Computed values

Within HSE06 on r²SCAN geometries, an In atom (bonded to 5 O; 3.95 Å from the defect) at an O vacancy (charge +2; the missing O was bonded to 1 In, 1 Ga and 1 Zn; nearest metals Ga at 1.8 Å, Zn at 1.8 Å, In at 2.2 Å, Zn at 2.8 Å and Zn at 3.3 Å) in a-InGaZnO$_4$ (low density, 5.53 g/cc) (remark: such values missed their lab check, which had only other elements; a learned potential made the glass; the sign means little, as η is near 1) is found to have a quadrupole coupling C_Q of ¹¹⁵In of 283 MHz.